[HSE12s] V2MoN3 (space group R32): volume = 8.7 Å3/atom
[GFN1-xTB (tight binding)] B4NP2As (space group Pm, no. 6): volume = 10.7 Å3/atom